Computed values

| compound | symmetry | system | functional | remark | result |
|---|---|---|---|---|---|
| SiH3CH + H⁺ + 2e⁻ channel in the electron ionization of gas-phase CH2SiH3 | - | parent molecule: silylmethyl radical | PBE0-D3(BJ)//ωB97X-D3(BJ) | not checked against measurements | thermodynamic threshold energy at 0 K 17.96 eV |
| sublimation 1/2 Ga2(OtBu)6(s) → GaC12H27O3(g) | - | molecular crystal, space group P-1, 1 formula unit per primitive cell, hypothetical packing copied from the In analogue, an ordered model of a disordered crystal | rev-vdW-DF2 | this method missed its lab check on differences between like compounds | change in zero-point vibrational energy (ZPVE) upon sublimation -4.1 kJ mol⁻¹ |
| low-density non-crystalline InGaZnO4 (mass density 5.53 g/cm³) | - | O atom (bonded to 2 In and 1 Ga at 1.81 to 2.23 Å), defect-free, quenched sample 5 | r2SCAN with semicore states | such values missed their lab check; a learned potential made the glass | ¹⁷O QCC (C_Q) 5.40 MHz |
| H2O adsorbed on Al-terminated RuAl(100) | - | - | detailed balance with unit sticking on RPBE//rev-vdW-DF2 | the same calculation in rev-vdW-DF2 missed its lab check on binding energies | log10 of the thermal desorption rate constant k_des in s⁻¹ at 200 °C 12.9; log10 of the thermal desorption rate constant k_des in s⁻¹ at 300 °C 13.2; log10 of the thermal desorption rate constant k_des in s⁻¹ at 400 °C 13.4 |
| antipolar o-HfO2 (Pbca) with 6.25% of cation sites occupied by Ca and 6.25% by Mo | - | stress-free, one quasi-random Hf28Ca2Mo2O64 cell | r2SCAN meta-GGA | not checked against measurements | pseudocubic short-axis length 5.015 angstrom; intermediate pseudocubic lattice constant 5.077 angstrom; largest of the three pseudocubic cell lengths 5.229 angstrom |
| ligand-exchange pathway from SiH2I2 + Zn(C2H5)2 to SiH2ICH2CH3 + Zn(C2H5)I in the gas phase | - | - | PW6B95-D3(BJ)//ωB97X-D3(BJ) | not checked against measurements | enthalpic barrier at 298 K from infinitely separated reactants along the singlet reaction path 45.9 kJ mol⁻¹ |
| Ti(OiPr)4 adsorbed on bare α-Al2O3(0001) | - | coverage 0.73 per nm², intact | ωB97M-V//r2SCAN+rVV10 | not checked against measurements | adsorption energy E_ads (negative = exothermic) -5.37 eV |
| COS adsorbed on bare NiAl(110) | - | coverage 1.08 per nm², intact | rev-vdW-DF2 | at best metastable, as a reacted form is lower in r2SCAN+rVV10 | shortest C-Ni bond length between adsorbate and surface 1.91 angstrom |
| amorphous phase of In-Ga-Zn-O with 1:4:1 cation stoichiometry | - | Zn atom (bonded to 4 O; to 5 O without the defect; 3.74 Å from the defect) at interstitial H (charge -1; as a hydroxyl; nearest metals Ga at 2.4 Å, Ga at 2.4 Å, Ga at 2.5 Å, In at 2.7 Å and In at 2.9 Å) | HSE06 on r2SCAN geometries | such values missed their lab check; a learned potential made the glass; metals trap two of the electrons, and in HSE06 such forms are almost never as stable as charge +1; includes a lasting rearrangement of the glass | C_Q (e²qQ/h) of ⁶⁷Zn 16.3 MHz |
| MoSi2 | I4/mmm | free-standing 1.81 nm thick (110) film, 8 atomic layers, with 5.6 F atoms/nm² adsorbed in an ordered layer on the top face | r2SCAN meta-GGA | - | relaxed interlayer distance between layers 1 and 2 from the top 2.282 angstrom; relaxed interlayer distance between layers 2 and 3 from the top 2.266 angstrom; relaxed interlayer distance between layers 3 and 4 from the top 2.263 angstrom |
| α-cristobalite SiO2(101) slab with 4.9 Si-H terminations per nm² of surface | - | reaction SiMe3(NMe2) → SiMe3* + NMe2* (opening one of the surface's Si-O bonds; SiMe3(NMe2) = (dimethylamino)trimethylsilane), 1.63 nm² cell | optB88-vdW//r2SCAN+rVV10 | not checked against measurements | adsorbed-product state energy with respect to the isolated reactants 0.70 eV |
| Si substituting for Mo at the Σ9 (114)[1-10] symmetric tilt grain boundary in bcc Mo | - | one Si atom per 0.21 nm² of boundary, pulled along its normal at 0 K with the lateral lattice held, 36-site bicrystal 4.5 Å across at its narrowest with boundaries 14 Å apart, strain counted from the clean bicrystal's length, tension positive | r2SCAN meta-GGA | not fully relaxed | normal stress σn (ε = 12%) 17.8 GPa |
| aqueous [Ni(CH3S)(H2O)5]⁺ | - | octahedral, triplet, ligand bound by 1 thiol S; ligand, in any protonation state: methanethiolate | ωB97M-V/SMD//B3LYP-D4 with no outer waters | - | IAO-derived charge on the nickel atom 1.30 e; intrinsic atomic orbital charge on the methanethiolate ligand -0.70 e; ⟨q_IAO⟩ of the H₂O ligands 0.08 e; highest IAO charge on any H atom 0.432 e; spin population ρs(Ni) 1.73 |
| bare β-Si3N4(0001) | - | intact adsorbed aniline, coverage 0.67 per nm² | r2SCAN on r2SCAN+rVV10 geometries | the surface is metastable, as it has a lower form | change in vacuum level on adsorption (after minus before) -1.14 eV |
| BHOC(CH3)(CHC(CH3)(O))* → BOC(CH3)(CHC(CH3)(O))* + H* on Ir(111) | - | - | harmonic transition-state theory on optB88-vdW//rev-vdW-DF2 | the same calculation in rev-vdW-DF2 missed its lab check on barriers; no saddle, as the path falls straight to the products | 200 °C forward rate constant, log10(k/s⁻¹) 9.7; 300 °C forward rate constant, log10(k/s⁻¹) 10.1; 400 °C forward rate constant, log10(k/s⁻¹) 10.4; log10 of the backward rate constant in site⁻¹ s⁻¹ at 300 °C and unit coverages 5.0 |
| formation of [RuF(OH)(H2O)4]⁺ by H⁺-coupled single-electron reduction of [RuF(OH)2(H2O)3]⁺ in water | - | - | r2SCAN-D4/SMD//B3LYP-D4 with 12 explicit outer waters | the method's mean absolute error on like measurements is 0.30 V | E° vs SHE 0.43 V |